formula & case & method & remark & result \\
\hline
a-InGaZnO (In:Ga:Zn = 1:3:6) & Zn atom (bonded to 3 O; 3.53 Å from the defect) at interstitial H (charge -1; as H on metal; nearest metals Zn at 1.7 Å, Zn at 1.7 Å, Zn at 2.9 Å, Ga at 3.0 Å and Zn at 3.3 Å) & LAK on r²SCAN geometries & such values missed their lab check; a learned potential made the glass; usually not the lowest form at this charge; includes a lasting rearrangement of the glass & ⁶⁷Zn quadrupolar coupling constant C_Q 57.8 MHz \\
amorphous InZnO_x (In/Zn = 1/5) & Zn atom (bonded to 4 O at 1.92 to 2.10 Å), defect-free, melt-quenched sample 1 & r²SCAN & such values missed their lab check; a learned potential made the glass & ⁶⁷Zn quadrupolar coupling constant C_Q 18.7 MHz; EFG tensor asymmetry 0.41 \\
a-InGaZnO (In:Ga:Zn = 1:1:4) & Zn atom (bonded to 4 O at 1.84 to 2.02 Å), defect-free, melt-quenched sample 3 & r²SCAN & such values missed their lab check; a learned potential made the glass & ⁶⁷Zn quadrupolar coupling constant C_Q 25.2 MHz; EFG tensor asymmetry 0.83 \\
a-InGaZnO$_4$ obtained at a quenching rate of 3 K ps⁻¹ & Zn atom (bonded to 4 O; 2.74 Å from the defect) at an O vacancy holding two H (charge 0; as two H on metals; the missing O was bonded to 3 Ga; nearest metals Ga at 1.6 Å, Ga at 2.1 Å, Ga at 2.8 Å, Ga at 2.9 Å and Zn at 3.3 Å) & HSE06 on r²SCAN geometries & such values missed their lab check; a learned potential made the glass; includes a lasting rearrangement of the glass & ⁶⁷Zn quadrupolar coupling constant C_Q 12.4 MHz \\
a-InGaZnO (In:Ga:Zn = 4:1:1) & Zn atom (bonded to 4 O; 2.43 Å from the defect) at interstitial H (charge +1; as a hydroxyl; nearest metals Zn at 2.4 Å, In at 2.5 Å, In at 2.6 Å, In at 2.7 Å and In at 2.7 Å) & r²SCAN & such values missed their lab check; a learned potential made the glass & ⁶⁷Zn quadrupolar coupling constant C_Q -17.5 MHz; EFG tensor asymmetry 0.62 \\
a-InGaZnO (In:Ga:Zn = 1:1:2) & Zn atom (bonded to 3 O; to 4 O without the defect; 2.50 Å from the defect) at an O vacancy holding one H (charge +1; as H on metal; the missing O was bonded to 1 Ga and 2 Zn; nearest metals Ga at 1.8 Å, Zn at 2.0 Å, Zn at 2.5 Å, Zn at 3.5 Å and Zn at 3.7 Å) & HSE06 on r²SCAN geometries & such values missed their lab check; a learned potential made the glass & ⁶⁷Zn quadrupolar coupling constant C_Q 48.1 MHz \\
a-InGaZnO (In:Ga:Zn = 2:1:2) & Zn atom (bonded to 4 O; 2.88 Å from the defect) at an O vacancy holding two H (charge 0; as two H on metals; the missing O was bonded to 1 In, 1 Ga and 2 Zn; nearest metals Zn at 2.0 Å, Zn at 2.0 Å, Ga at 2.5 Å, In at 2.8 Å and Zn at 3.1 Å) & HSE06 on r²SCAN geometries & such values missed their lab check; a learned potential made the glass; includes a lasting rearrangement of the glass & ⁶⁷Zn quadrupolar coupling constant C_Q 8.5 MHz \\
amorphous In-Ga-Zn oxide (In:Ga:Zn = 5:1:3) & Zn atom (with a share of the trapped electrons; neighbours O at 1.93, 2.13 and 2.35 Å; nearest metal In at 2.79 Å; 1.62 Å from the defect) at an O vacancy (charge 0; the missing O was bonded to 3 In and 1 Zn; nearest metals Zn at 1.6 Å, In at 2.0 Å, In at 2.2 Å, In at 2.4 Å and In at 3.6 Å) & HSE06 on r²SCAN geometries & such values missed their lab check; a learned potential made the glass; it may ionize in a larger cell; the sign means little, as η is near 1 & ⁶⁷Zn quadrupolar coupling constant C_Q -28.6 MHz; EFG tensor asymmetry 0.91 \\